With PBEsol, we obtain for Sn14RuTe13 [R-3] a mass per unit volume of 6.89 g/cm³, a ΔE vs. competing phases of 73 meV/atom and a DOS at the Fermi level of 0.37 per eV per atom.